| formula | symmetry | functional | result |
|---|---|---|---|
| TcRb2Cl4F2 | C2/m | r2SCAN+rVV10 | F-site Vzz 11.1 ×10²¹ V/m²; η of the EFG at F 0.15 |
| Al4Mo3Ge2 | C2 | DFT (r2SCAN) | Ge-site Vzz -6.33 ×10²¹ V/m²; η of the EFG at Ge 0.18; unsigned quadrupole coupling constant (QCC) of Ge 30.0 MHz; highest ν_NQR(Ge) 4.99 MHz |
| AlGa2Ir2NiZr3 | Amm2 | DFT (r2SCAN) | Ni-site Vzz 3.06 ×10²¹ V/m²; η of the EFG at Ni 0.41; unsigned quadrupole coupling constant (QCC) of Ni 12.0 MHz; highest ν_NQR(Ni) 6.16 MHz; Ga-site Vzz 2.87 ×10²¹ V/m²; η of the EFG at Ga 0.96 |
| BiSn2La4 | I-42d | DFT (r2SCAN) | Bi-site Vzz 19.1 ×10²¹ V/m²; η of the EFG at Bi 0.00; unsigned quadrupole coupling constant (QCC) of Bi 195 MHz; highest ν_NQR(Bi) 32.4 MHz |